rev-vdW-DF2 gives CuAl5 in Pmmm, #47 a theoretical band gap Eg of 0.00 eV.

DFT (LDA) predicts that the (110) surface of NbRuNiAl in F-43m (8.6 Å film) has a theoretical band gap Eg of 0.00 eV.

hybrid DFT (HSE06) gives Ca2In2Bi3 in C2/m a theoretical band gap Eg of 0.00 eV.

B1WC predicts that Hf2ZrNi4As4 in I-42m has a theoretical band gap Eg of 1.04 eV.

HSE12s predicts that the (100) Cd3Zn2S5 surface in Imm2, #44 (4.0-Å-thick slab) has a theoretical band gap Eg of 3.40 eV.

hybrid DFT (HSE06) gives the (010) La2YRhPd2Sn3 surface in Amm2, #38 (19.6-Å-thick slab) a theoretical band gap Eg of 0.00 eV.

hybrid DFT (HSE06) predicts that a film, in (10-10) orientation, of GdPdAl (about 12 Å thick, with scandium in place of the outermost gadolinium) has a theoretical band gap Eg of 0.00 eV.

DFT (r2SCAN) gives the (110) V3Au2 surface in I4/mmm, #139 (6.5-Å-thick slab) a theoretical band gap Eg of 0.00 eV.

HISS predicts that Tl2ReCl2Br4 in C2/m, #12 (remark: not the ground state) has a theoretical band gap Eg of 3.09 eV.

DFT (r2SCAN) predicts that the (10-10) Ti7Ni3 surface in P63mc, #186 (13.5-Å-thick slab) has a theoretical band gap Eg of 0.00 eV.

DFT (r2SCAN) gives Al2PSb in I-42d a theoretical band gap Eg of 1.51 eV.

hybrid DFT (HSE06) gives the (11-20) Cd4ZnSe5 surface in R3m, #160 (4.2-Å-thick slab) a theoretical band gap Eg of 2.85 eV.

DFT-PBEsol predicts that the (110) Nb2VAu surface in P4/mmm, #123 (9.1-Å-thick slab) has a theoretical band gap Eg of 0.00 eV.

LC-ωPBE gives Cd3HgGe2Te8 in C2 a theoretical band gap Eg of 6.08 eV.

rev-vdW-DF2 gives IrGeSe in P21, #4 a theoretical band gap Eg of 0.78 eV.

BLYP predicts that WMoGe2Si2 in Amm2 has a theoretical band gap Eg of 0.00 eV.